{"compound": "Mo2W5Ta5", "space_group": "C2/m", "method": "phonons alone in r²SCAN, at 300 K", "mean free path of electrons at 300 K in r2SCAN [nm]": 12.9}
{"compound": "Al5Mn3", "space_group": "I4/mmm", "method": "Meep, on r²SCAN", "wire-grid extinction ratio at 193 nm [dB]": 16.5, "wire-grid transmittance at 193 nm [%]": 33}
{"compound": "Sr2Au3As", "space_group": "Fmmm", "method": "r²SCAN+rVV10", "formation energy [eV per atom]": -0.86}
{"compound": "IrNiSi", "space_group": "Pnma", "system": "(110) facet, spin polarisation off", "method": "DFT-r2SCAN", "work function [eV]": 4.97}